| Formula | Symmetry | System | Theory | Remark | Result |
|---|---|---|---|---|---|
| MgNbPt2 | P4/mmm | - | DFT-r2SCAN | - | crystal density 13.31 g/cm^3; decomposition energy (negative if stable) 2 meV atom⁻¹; atomization energy per atom 5.68 eV/atom; density of states at the Fermi energy 0.32 per eV per atom |
| AgGeSiP₃ (010) | No. 8 | - | DFT-r2SCAN | on (010), next to Ge and P | EFS(H₂ dissociation, adjacent fragments, r²SCAN) -1.14 eV |
| Ta-Sn compound Ta₃Sn | No. 223 | - | DFT-r2SCAN | - | G-modulus 39 GPa; tensile modulus 110 GPa |
| silver cadmium aluminum telluride AgCdAlTe₃ | No. 8 | (010) face | HSE06, as a correction to r²SCAN+rVV10 | - | ionization energy of the lowest-energy surface (HSE06) 5.23 eV; electron affinity (EA) from the HSE06 hybrid functional 3.78 eV |